First-principles data

Crystal; Symmetry; Case; Theory; Electron affinity χ [eV]
Pb₄SnSe₂Te₃; Imm2; (010) surface, 6.3 Å film; DFT-PBEsol; 3.4
InGa₂AlO₆; C2/c; (001) surface, 10.4 Å film; hybrid DFT (HSE06); 4.5